Simulation summary

## cyclo[C(CH3)(SiCl)CHCHCHCH] adsorbed on Sc/Si-terminated ScSi(010) (axes c < a < b)
rev-vdW-DF2 results
remark: some starts fell apart, so it may be short-lived
C–Si bond length in the adsorbate: 1.97 Å
Si–Cl bond length in the adsorbate: 2.29 Å
C–H bond length in the adsorbate: 1.16 Å